Computed values

Within r²SCAN, an O atom (bonded to 2 In and 2 Zn; 3.55 Å from the defect) at interstitial H (charge +1; as a hydroxyl; nearest metals Zn at 2.5 Å, Ga at 2.7 Å, In at 2.8 Å, Zn at 2.9 Å and Zn at 3.0 Å) in a-InGaZnO$_{4}$ (low density, 5.53 g/cc) (remark: not checked against measurements; a learned potential made the glass; without the cell's charged background, about 0.2 eV higher per unit of positive charge; with the core hole its sign may differ) is found to have an O 1s binding energy shift in the initial-state approximation, relative to the O mean in the pristine film of 0.33 eV and an initial-state O 1s core-level binding energy shift relative to the same atom in the defect-free structure of 0.11 eV.